{"compound": "24R-carborundum(112̄0)", "measured": "SiC (4H, P63mc): electron affinity = 3.1 eV; SiC (phase not stated): ionisation energy = 6.46 eV (p-type; sum of electron affinity and band gap)", "method": "r²SCAN+rVV10", "semilocal electron affinity [eV]": 4.12, "semilocal ionisation energy [eV]": 6.18}
{"compound": "Ga4SnSb2Se", "space_group": "I-4", "method": "HSE", "theoretical band gap [eV]": 0.50}
{"compound": "trigonal barium bismuth oxide (BaBi₂O₆)", "space_group": "P3̄1m", "system": "Biᵢ", "method": "r²SCAN, against HSE06's band edges", "defect's deepest level, from the nearer band edge [eV]": 0.78}
{"compound": "monoclinic barium yttrium aluminum oxide (Ba₆Y₂Al₄O₁₅)", "space_group": "P2/c", "system": "(100) slab", "method": "r²SCAN", "remark": "perhaps lowered by a distortion", "surface energy [J/m²]": 1.04}
{"compound": "monoclinic ordered Bi₂Te₀.₅S₂.₅(001)", "space_group": "C2/m", "method": "r²SCAN+rVV10", "surface energy [J/m²]": 0.24}
{"compound": "BaAl2Te4", "space_group": "P4/nbm", "system": "(100) surface", "method": "r²SCAN+rVV10", "ionization potential [eV]": 5.76}
{"compound": "tetragonal Ag₂MgGeS₄", "space_group": "I4̄", "method": "r²SCAN", "density [g/cm³]": 4.09, "energy above competing phases [meV/atom]": 3, "cohesive energy [eV/atom]": 3.55}
{"compound": "tetragonal CaBi₂S₂F₄(101)", "space_group": "I4/mmm", "method": "r²SCAN", "surface energy [J/m²]": 0.57}
{"compound": "Sm2Te3", "space_group": "Immm", "system": "(011) surface", "method": "r²SCAN+rVV10", "surface energy [J/m²]": 0.42}
{"compound": "monoclinic Li-Ba-Ag compound Li₃BaAg", "space_group": "P2₁/m", "method": "r²SCAN+rVV10", "elongation of the equilibrium shape": 1.11, "flatness of the equilibrium shape": 1.14, "share of the equilibrium shape on its main form of face [%]": 27, "mean surface energy of the equilibrium shape [J/m²]": 0.46, "formation energy of a 5 nm particle [eV per atom]": 0.054, "sphericity of the equilibrium shape": 0.93}
{"compound": "tetragonal magnesium beryllium oxide (MgBeO₂)", "space_group": "I4̄2d", "method": "derived from HSE06, and from the study of self-trapping (r²SCAN, with the carrier's self-interaction removed), with any spin-orbit correction", "theoretical band gap, with any spin-orbit shift, less the depth of the self-trapped hole's level [eV]": 3.67}
{"compound": "monoclinic palladous sulfate", "space_group": "C2/c", "method": "r²SCAN", "shear modulus [GPa]": 13, "Young's modulus [GPa]": 32}